First-principles data

At the TASK level, an As vacancy complexed with 2 H near the Al2O3/As-terminated GaAs(001) heterointerface (0.7 Å into the GaAs from interface 1, the upper As-terminated (001) face of GaAs against Al2O3) (remark: one site in one model; the same calculation in HSE06 missed its lab check) shows a (+1/-1) charge transition level above the VBM of GaAs of 0.29 eV. At the HSE06 hybrid DFT level, Ga replacing As near the interface between a HfO2 overlayer and GaAs(110) (3.1 Å into the GaAs from interface 1, the upper (110) face of GaAs against HfO2, at a site bonded to 4 Ga) (remark: one site in one model; a metastable level; this method missed its lab check) shows a (+1/0) charge transition level above the VBM of GaAs of 0.13 eV, a distance below the GaAs CBM of the Fermi level at which charge states +1 and 0 have equal formation energy of 1.11 eV, a defect level (+1/0) above EV of a-HfO2 of 3.59 eV, an Ec − E(+1/0), amorphous HfO2 of 1.97 eV, a (0/-1) charge transition level above the VBM of GaAs of 0.85 eV and a distance below the GaAs CBM of the Fermi level at which charge states 0 and -1 have equal formation energy of 0.40 eV.